First-principles data

Compound; Symmetry; Case; Method; Remark; Maximum zone-center phonon frequency (no LO-TO splitting) [1/cm]
antiperovskite Ca3SnO; #221; +1.5% biaxial strain parallel to (111); HSE06 hybrid DFT; without LO-TO splitting; 282
CsLiH2; R3m; -; HSE06 hybrid DFT; without LO-TO splitting; 845
AgAlS2 (silver aluminum sulfide); #156; -; AM05; without LO-TO splitting; 443
lanthanum yttrium scandium antimonide (La3YSc4Sb4); #107; under +5.4% shear between [001] and [100]; PET-MAD-S 1.6 (machine-learned potential); without LO-TO splitting; 237
SrCaNI; #164; -1.5% biaxial strain parallel to (0001); DFT (PBEsol); without LO-TO splitting; 453
intermetallic Fe4Pd5; #139; -; DFT (PBEsol); without LO-TO splitting; 240
CsWBr6 (cesium hexabromotungstate(V)); #166; (0001) in-plane biaxial strain of +4.5%, no out-of-plane cell relaxation; DFT (PBEsol); without LO-TO splitting; 225
indium aluminum sulfide (In3AlS6); #8; under +2.4% shear between [100] and [010]; r2SCAN+D3(BJ); without LO-TO splitting; 544
Bi2O2S (bismuth oxysulfide); #58; -; DFT-LDA; "doubtful; without LO-TO splitting"; 538
InSiTe2S; #5; -; rVV10; without LO-TO splitting; 496
AcSCl; #216; +0.5% biaxial strain parallel to (111); BEEF-vdW; without LO-TO splitting; 213
Ca2SnO4 (calcium orthostannate); #55; -1.5% biaxial strain parallel to (001); HSE06 hybrid DFT; without LO-TO splitting; 649
PbGe3C2; #156; external pressure of 5 GPa; PET-MAD-S 1.6 (machine-learned potential); without LO-TO splitting; 716
In3GaS3Se3; #146; -1% biaxial strain parallel to (0001); r2SCAN meta-GGA; without LO-TO splitting; 294
FeNi2Te4; C2/m; +3% biaxial strain in the (001) plane, other dimensions held; CHGNet 0.3.0 (machine-learned potential); without LO-TO splitting; 186
intermetallic RuPt; #166; -; r2SCAN meta-GGA; without LO-TO splitting; 274